DFT results

We ran VASP (PBEsol) on B-doped Si with a dopant concentration of 1.5×10¹⁴/cm³ and +0.5% strain (remark: the next with an even envelope) and found that its energy gap to the next level is 25.5 meV.

When Hf2Bi (space group P4/nmm) is calculated with r²SCAN+rVV10, the formation energy is -0.14 eV atom⁻¹.

We ran r²SCAN on Al6MgSi3C6O4 (space group C2, monoclinic) and found that its ρ_calc is 3.07 g/cm^3 and its cohesive energy is 5.90 eV atom⁻¹.

We ran our DFT code (PBEsol) on Si: silicon with 2 P added and 3 Si removed, structure d431c9 and found that its energy referenced to the starting point is 0.67 eV.

We ran r²SCAN+rVV10 on a (01-12)-oriented Cd2I3 surface (space group P-3m1, trigonal) and found that its γ_surf is 0.23 J m-2.

We ran r²SCAN+rVV10 on the (101) facet of platinum digermanide (PtGe2) (space group Pnnm, orthorhombic) and found that its work function is 4.79 eV.

We ran the study of a defect (r²SCAN, against HSE06's band edges) on interstitial H in CaB2C2 (space group I4/mcm) and found that its formation energy of the defect with the Fermi level at mid-gap, under growth conditions that favour it is 1.04 eV.

As measured, LiInMo2O8 (phase not stated) has a density of 4.21 g/cm³ (single crystal). We ran r²SCAN on lithium indium molybdate (LiInMo2O8) (space group C2/c, monoclinic) and found that its ρ_calc is 5.33 g/cm^3, its energy relative to competing phases is 5 meV atom⁻¹ and its cohesive energy is 5.29 eV atom⁻¹.